formula	symmetry	experiment	method	remark	net magnetization [μB per atom]
Bi2 Hg1 O6	P3̄1m	-	DFT (r2SCAN)	-	0.00
Cu1 H1 Mn2 O4	C2/m	-	DFT (r2SCAN)	-	0.00
Al2 Fe9 Ga4 Mo3	Pmmn	-	DFT-LDA	-	0.00
K3 Pt4 Ti1	I4̄3m	-	DFT (r2SCAN)	-	0.00
La(CN2)F	P21/m	-	DFT (r2SCAN)	-	0.00
Ni3 O6 Zn2	C2/m	-	r2SCAN+rVV10	-	0.36
N2 Na1 V1	P4/nmm	-	DFT (r2SCAN)	-	0.00
Ti5Se8	P-3m1	-	DFT (PBEsol)	-	0.06
Rb2 Sn1 Te4 Zn1	Fddd	-	r2SCAN+rVV10	-	0.00
Be1 Pt1 Si1	F4̄3m	-	DFT (r2SCAN)	-	0.00
NaCoMn2O6	Cm	-	DFT (PBE)	-	0.40
F2 Fe1	P3̄m1	F2 Fe1 (amorphous): saturation moment per atom = 1.3 μB (film, approximate; saturated at high field, below 21 K, magnetization)	r2SCAN+U+rVV10	-	0.67
Li2BeCl4	I-42m	-	HSEsol	-	0.00
Lu2Co15Cu2	C2/m	-	DFT (r2SCAN)	-	1.32
K2FeScO4	I-4	-	r2SCAN+rVV10	-	0.00
Ca1 Ni1 Sb1	P2₁3	-	DFT (PBE)	-	0.00
TlS	Pa-3	-	DFT (r2SCAN)	-	0.00
Ca2 S5 Y2	Amm2	-	r2SCAN+rVV10	-	0.00
B2 F8 Pb1	P3̄m1	-	r2SCAN+rVV10	-	0.00
K5 Nd2 Te3	R3̄m	-	DFT (r2SCAN)	4f moments left out	0.00
Ca3Ir4Sn4	I-43m	-	DFT (r2SCAN)	-	0.00
Ag2 In1 Mg1	Fm3̄m	-	DFT (PBE)	-	0.00
H1 Lu1 O2	P2₁/c	-	hybrid DFT (HSE06)	-	0.00
Cl5 O2 U2	C2/m	-	DFT (r2SCAN)	-	0.00